Calculated properties

compound & case & theory & remark & result \\
\hline
O segregated to the coincidence interface between Cu(111) and Al-terminated wurtzite AlN(0001) & one solute per 0.72 nm² of interface, lattice-matched at 13:9 surface cells with a 13.9° twist, mismatch strain of -2.2% and -2.2% taken up by AlN & DFT-PBEsol & not checked against measurements; an idealized interface, with no sites tried inside the AlN & energy change on moving the solute from an interstitial site in bulk Cu to the most stable segregation site -2.33 eV \\
carbon at the Σ17 (410)[001] symmetric tilt boundary in face-centered cubic copper & substituted for the most compressed Cu atom, one solute atom per 0.79 nm² of grain boundary & DFT (r2SCAN) & this method missed its lab check & E_seg relative to an interstitial site in bulk Cu (negative if bound) -0.22 eV \\
O at the coincidence interface of Cu(111) with Ti(0001) & substituting on the most open Cu site, one solute atom per 0.66 nm², matched at 4:3 surface cells, rotated by 30°, Ti strained by -0.6% and -0.6% & DFT (r2SCAN) & not checked against measurements; an idealized interface, with no sites tried inside the Ti; the solute relaxes over 1 Å off that site & E_seg relative to an interstitial site in bulk Cu (negative if bound) -3.53 eV \\
O at the coincidence interface of Cu(111) with O-terminated α-quartz SiO2(0001) & one solute per 0.66 nm² of interface, lattice-matched at 4:1 surface cells with a 0° twist, mismatch strain of 2.8% and 2.8% taken up by SiO2 & DFT (r2SCAN) & not checked against measurements; an idealized interface, with no sites tried inside the SiO2 & energy change on moving the solute from an interstitial site in bulk Cu to the most stable segregation site -1.20 eV \\
O at the Cu(111)/B1-TaN(111) CSL interface (Ta termination) & most favourable interstitial site, a single solute atom per 0.72 nm², 13:9 in-plane cell ratio, misoriented by 13.9°, TaN strained -2.3%/-2.3% & DFT (r2SCAN) & not checked against measurements; an idealized interface, with no sites tried inside the TaN; the partner has distorted & E_seg relative to an interstitial site in bulk Cu (negative if bound) -2.95 eV \\
O solute at the CSL-matched Cu(111)‖Ru(0001) interface & lowest-energy interstitial site, 1 solute atom per 0.72 nm², 13:12 surface-cell match, 16.1° rotation, Ru strains of -2.7% and -2.7% & DFT (r2SCAN) & not checked against measurements; an idealized interface, with no sites tried inside the Ru & E_seg relative to an interstitial site in bulk Cu (negative if bound) -0.81 eV \\
O at the coherently matched interface of an h-BN bilayer with Cu(111) & solute replacing the most open Cu atom, one per 0.66 nm², 1:1 surface-cell coincidence, 0° rotation, strain on BN 0.7% and 0.7% & r2SCAN+rVV10 & not checked against measurements; an idealized interface, with no sites tried inside the BN & E_seg relative to an interstitial site in bulk Cu (negative if bound) -0.83 eV \\
C segregant at the Ti-terminated Cu(111)/TiN(111) coincidence interface & most favourable interstitial site, a single solute atom per 0.66 nm², 4:3 in-plane cell ratio, misoriented by 30°, TiN strained -2.4%/-2.4% & DFT (r2SCAN) & not checked against measurements; an idealized interface, with no sites tried inside the TiN & E_seg relative to an interstitial site in bulk Cu (negative if bound) -2.34 eV \\